Simulation summary

When Cs₃InCl₄ (space group Cmcm) is calculated with r2SCAN+rVV10, the mean Bader basin volume (Cs) is 35.4 Å³, the mean Bader basin volume (In) is 32.0 Å³ and the mean Bader basin volume (Cl) is 32.7 Å³.

We ran DFT-r2SCAN on antiperovskite Fe₃SnC (space group Pm3̄m) and found that its interband ε2 (0.5 eV) is 69, its interband ε2 (0.75 eV) is 34, its interband ε2 (1 eV) is 23, its interband ε2 (1.25 eV) is 21, its interband ε2 (1.5 eV) is 20 and its interband ε2 (2 eV) is 15.